First-principles data

Compound  Symmetry  Method  Net moment [μB/atom]
cesium rubidium palladium phosphide (Cs₃Rb₄PdP₂)  Cmcm  DFT (r2SCAN)  0.00